Mo2SSeTe2 (space group P3m1, No. 156) by rSCAN → calculated maximum gap around the Fermi energy 0.224 eV, calculated energy gap between occupied and unoccupied states 0.224 eV
InN, (10-10)-oriented surface, 12.3 Å thick film by r²SCAN+D3(BJ)-ATM → ionization potential (IP) 5.21 eV
AlInO3 (space group R32, No. 155), W_In, 1 out of 8 by vdW-DF-cx → calculated maximum gap around the Fermi energy 2.217 eV, calculated energy gap between occupied and unoccupied states 0.000 eV
TiZr2Hf3N6 (space group C2/m, No. 12), (100)-oriented surface, 4.7 Å thick film by r²SCAN → density of electronic states g(E) within roughly 0.2 eV on either side of the Fermi level 0.601 states/eV per atom
GeSiO4 (space group Pmn21), (100) surface, 8.3 Å film by MACE-MPA-0 (machine-learned potential) → surface energy γ 1.96 J m-2
9R-ZnS, (11-20)-oriented surface, 7.7 Å thick film by HSE → calculated band-gap energy 3.76 eV [measured: bulk ZnS (zincblende, F-43m): band gap = 3.54 eV (300 K, direct)]
InAlGa2Sb4 (space group Pm, No. 6) by LDA → D_calc 5.440 g/cm³, average nearest-neighbor distance 2.644 Å, mean nearest-neighbour (NN) distance of aluminum for a coordination number of 4 2.649 Å, mean nearest-neighbour (NN) distance of indium for a coordination number of 4 2.747 Å
TaNb2WO8 (space group Cmm2) by GGA-PBEsol → calculated band-gap energy 0.00 eV
rhombohedral graphite (C) (space group R-3m, No. 166), ultrathin sheet, number of layers: 3 by r²SCAN+rVV10 (remark: doubtful) → electron work function 4.33 eV [measured: C (graphene): work function = 4.5 eV (monolayer, pristine, undoped)]
TiPO4 (space group Cmcm, No. 63), Ge_P, 25% Ge doping by GGA-PBEsol → density of electronic states g(E) within roughly 0.4 eV on either side of the Fermi level 0.208 states/eV per atom
BiPb2SbS6 (space group C2/m, No. 12) by vdW-DF-cx → density of electronic states g(E) within roughly 0.4 eV on either side of the Fermi level 0.328 states/eV per atom
AlInN2 (space group R3m, No. 160), neutral Al_In, 28-atom cell, chemical potentials of the pure elements by PET-OMat-S (machine-learned potential) → formation energy -3.24 eV
B31 MnP, (001)-oriented surface, 11.7 Å thick film by GGA-PBE → density of electronic states g(E) within roughly 0.2 eV on either side of the Fermi level 0.564 states/eV per atom, spin polarization near EF -36.49 %, largest single-site spin moment (m_max) 2.272 Bohr magnetons
WSTe (space group P-3m1, No. 164), with -2.25% equibiaxial strain parallel to (0001) in the ordered crystal's frame by PBE+D3(BJ) → unit-cell parameter a 3.246 Å, lattice constant c 13.06 Å
HfZrSn4S8Se4 (space group Cm) by rev-vdW-DF2 → calculated band-gap energy 0.58 eV
LiC6 (space group P6/mmm), (10-10) surface, 11.2 Å film by GGA-PBEsol → surface energy γ 4.07 J m-2